Simulation summary

Within DFT (r2SCAN), Gd3MnO7 (space group No. 63) is found to have a magnetic moment of 2.09 μB/atom.
Within hybrid DFT (HSE06), columbite-type MgV2O6 (space group Pbcn) is found to have a magnetic moment of 0.00 μB/atom.
Within DFT (r2SCAN), Y5Ti3N8 (space group No. 166) is found to have a magnetic moment of 0.00 μB/atom.
V3GeC2 (space group No. 194) was studied in DFT (r2SCAN), where its magnetic moment equals 0.00 μB/atom.
Within r2SCAN+U, fresnoite-type Cs2V3O8 (remark: the magnetic order is undecided) is found to have a magnetic moment of 0.08 μB/atom.
Ti3Al2O (space group No. 213) was studied in DFT (r2SCAN), where its magnetic moment equals 0.00 μB/atom.
LaNiSn3 (space group I4mm) was studied in r2SCAN+rVV10, where its magnetic moment equals 0.00 μB/atom.
Within DFT (r2SCAN), Nb2Fe3Ga (space group P63/mmc) is found to have a magnetic moment of 0.00 μB/atom.
Rh2Pb3 (space group No. 167) was studied in DFT (r2SCAN), where its magnetic moment equals 0.00 μB/atom.
Within DFT (r2SCAN), Sr3CdS4 (space group No. 47) is found to have a magnetic moment of 0.00 μB/atom.
Within r2SCAN+U, Y2V3O9 (space group P21) is found to have a magnetic moment of 0.21 μB/atom.
KAsF6 (space group No. 148) was studied in DFT (r2SCAN), where its magnetic moment equals 0.00 μB/atom.
Within DFT (r2SCAN), Fe4Ni5 (space group No. 139) is found to have a magnetic moment of 1.73 μB/atom.
TlTaS3 (space group No. 62) was studied in HSE06+D3, where its magnetic moment equals 0.00 μB/atom.
ZnBe3Te4 (space group P-43m) was studied in r2SCAN+rVV10, where its magnetic moment equals 0.00 μB/atom.
Within r2SCAN0, K2NiF4-type Sr2TiO4 is found to have a magnetic moment of 0.00 μB/atom.
CoInGe (space group No. 62) was studied in DFT (r2SCAN) (remark: the magnetic order is undecided), where its magnetic moment equals 0.09 μB/atom.
Within DFT (r2SCAN), TiMoN2 (space group No. 62) is found to have a magnetic moment of 0.00 μB/atom.
Within hybrid DFT (HSE06), LuZnFeO4 (space group No. 12) is found to have a magnetic moment of 0.00 μB/atom.
Within DFT (r2SCAN), AgAl3As2Te2 (space group P-4m2) is found to have a magnetic moment of 0.00 μB/atom.
ScInTe3 (space group C2/m) was studied in r2SCANh, where its magnetic moment equals 0.00 μB/atom.
Within DFT (r2SCAN), BaMg5Hg2 (space group No. 71) is found to have a magnetic moment of 0.00 μB/atom.
Within r2SCAN+U, BiMn2O2(AsO4) (space group No. 62) is found to have a magnetic moment of 0.00 μB/atom.
Pr4Mg5Ge6 (space group No. 36) was studied in DFT (r2SCAN) (remark: 4f moments left out), where its magnetic moment equals 0.00 μB/atom.
Within r2SCAN+U, HoFeO3 (space group No. 62) (remark: 4f moments left out) is found to have a magnetic moment of 0.00 μB/atom. As measured, HoFeO3 (Pnma) has a saturation moment per atom of 0.0082 μB (orthoferrite, in a saturating field, weak ferromagnetic moment of canted antiferromagnet).
Within optB86b-vdW, Ga2BiSb (space group No. 122) is found to have a magnetic moment of 0.00 μB/atom.
Within DFT (r2SCAN), L10 MnGa is found to have a magnetic moment of 0.00 μB/atom.
Within DFT (r2SCAN), TiIr (space group No. 123) is found to have a magnetic moment of 0.00 μB/atom.
TiNb3O6 (space group No. 148) was studied in DFT (r2SCAN), where its magnetic moment equals 0.00 μB/atom.
YPaO4 (space group No. 141) was studied in DFT (r2SCAN), where its magnetic moment equals 0.00 μB/atom.
Within DFT (r2SCAN), crednerite (CuMnO2) is found to have a magnetic moment of 0.00 μB/atom.
Sr2LaIrO6 (space group R-3) was studied in DFT (r2SCAN), where its magnetic moment equals 0.20 μB/atom.